Task: estimate the r²SCAN result for a neutral Pd vacancy in CoPdAs6 (C2/m) (32-atom cell, from the pure elements).
Answer: ΔE_f 2.3 eV

Task: estimate the SCAN+rVV10 result for Te_Se[0] (site 3 of 3) in monoclinic Mg₂Zn₃Se₃Te₂ (Cm, No. 8) (30-atom cell, from the pure elements) (remark: doubtful: it includes the strain energy of another functional's geometry).
Answer: ΔE_f 0.9 eV

Task: estimate the GGA-PBEsol result for V_W[0] in monoclinic LiFeW₂O₈ (C2/c, No. 15) (48-atom cell, from the pure elements) (remark: not the ground state).
Answer: ΔE_f 10.7 eV

Q: What does rSCAN give for P_Al[0] (site 2 of 6) in trigonal Al₃NP₂ (P3m1, No. 156) (36-atom cell, from the pure elements)?
A: The ΔE_f is 2.5 eV.

Q: What does PET-OMAD-S (machine-learned potential) give for a neutral Pd vacancy in YPd4Sb2 (P42/mnm) (28-atom cell, from the pure elements)?
A: The ΔE_f is 1.0 eV.

Q: What does BLYP give for Nᵢ[0] in tetragonal Sc₂TiZnN (P4/mmm, No. 123) (30-atom cell, from the pure elements) (remark: doubtful: it includes the strain energy of another functional's geometry)?
A: The ΔE_f is -2.7 eV.

Task: estimate the AM05 result for a neutral Ti vacancy in Ti6PtAu (Pm-3) (32-atom cell, from the pure elements) (remark: doubtful: it includes the strain energy of another functional's geometry).
Answer: ΔE_f 2.8 eV

Task: estimate the HSE result for Te_Ta[0] (6-fold site) in triclinic TaWS₃Te (P1, No. 1) (24-atom cell, from the pure elements) (remark: doubtful: it includes the strain energy of another functional's geometry).
Answer: ΔE_f 6.5 eV

Task: estimate the r²SCAN result for V_Te[0] in tetragonal Sc₅SbTe₄ (I4/m, No. 87) (30-atom cell, from the pure elements).
Answer: ΔE_f 3.0 eV

Q: What does HSE give for a neutral O vacancy (site 1 of 3) in Ag6Mo2O7F3Cl (P3m1) (38-atom cell, from the pure elements) (remark: doubtful: it includes the strain energy of another functional's geometry)?
A: The ΔE_f is 2.9 eV.

Q: What does GGA-PBEsol give for V_Sb[0] (site 3 of 3) in trigonal GaAl₃AsSb₃ (P3m1, No. 156) (32-atom cell, from the pure elements)?
A: The ΔE_f is 3.0 eV.

Q: What does GGA-PBEsol give for V_Hf[0] (site 2 of 2) in triclinic Hf₂TiMo₃N₆ (P1, No. 1) (36-atom cell, from the pure elements)?
A: The ΔE_f is 4.2 eV.